First-principles data

formula	system	functional	remark	log10 of the rate of crossing the barrier in s⁻¹ (from the gas at 1 Torr, per free site, 100 °C)	log10 of the rate of crossing the barrier in s⁻¹ (from the gas at 1 Torr, per free site, 200 °C)	log10 of the rate of crossing the barrier in s⁻¹ (from the gas at 1 Torr, per free site, 300 °C)	log10 of the rate of crossing the barrier in s⁻¹ (from the gas at 1 Torr, per free site, 400 °C)	log10 of the rate constant of crossing the barrier in s⁻¹ (from the adsorbed state, 100 °C)	log10 of the rate constant of crossing the barrier in s⁻¹ (from the adsorbed state, 200 °C)
α-cristobalite SiO₂(101) with a single-silanol density of 4.9 nm⁻²	reaction O-InMe2* + H2O2 → O-InMe(OMe)* + H2O (oxidant's insertion; following O-H* + InMe3 → O-InMe2* + CH4; the grafted In is bonded to one O and one OH of the surface), slab area 1.63 nm² per cell	transition-state theory on r2SCAN+rVV10	not checked against measurements; a higher saddle may lie on the way; other bonds change too	0.3	0.5	0.7	0.9	0.5	3.3